{"compound": "hydrogen-passivated (2×1) reconstruction of the silicon (001) surface, outside the reaction site", "system": "reaction GeCl4(g) → GeCl3* + Cl* (dissociative adsorption; GeCl3 goes to the Ge atom and Cl to the Si atom) at the two atoms of one dimer (bare Si and bare Ge), 2.36 nm² cell", "method": "r²SCAN+rVV10", "Ge-Ge distance at the transition state (a bond that the reaction forms) [Å]": 3.57, "Cl-Si distance at the transition state (a bond that the reaction forms) [Å]": 2.43, "Ge-Cl distance at the transition state (a bond that the reaction breaks) [Å]": 2.25, "lower bound on the transition state's imaginary frequency [cm-1]": 91}